[r2SCAN on HSE06 geometries] ferroelectric orthorhombic hafnium oxide, C–vacancy complex (C_O–V_O), charge +1, spin 1/2, on the O site with 4 Hf at a mean 2.18 Å and the O site with 4 Hf at a mean 2.18 Å, about C1 symmetry, nucleus: Hf with 7 O at 2.02 to 2.25 Å, 4.45 Å from the atom with the most spin (remark: this charge is never the stable one; the electron may be partly the host's own; the isotropic part lacks core polarization): isotropic hyperfine coupling constant of ¹⁷⁷Hf = 19.5 MHz, ¹⁷⁷Hf anisotropic hyperfine parameter b (A∥ = a + 2b) = 1.53 MHz